Simulation summary

According to DFT-PBE, CuO (space group P42/mmc) (+1% uniaxial strain along [110]) has a mean transverse strain of -0.452 %. According to DFT (LDA), AsSb6SiZr10 (space group P-31m) (under uniaxial strain of +1% in the [0001] direction) has a mean transverse strain of -0.235 %.